Computed values

formula	symmetry	method	calculated smallest direct gap [eV]	calculated fundamental gap including spin–orbit effects [eV]	calculated smallest same-k valence-to-conduction gap with SOC [eV]
BaH2Te2O8	P21/c	DFT-HSE06	4.37	4.32	4.38
PaAlPdO6	P312	DFT-HSE06	3.36	3.35	3.35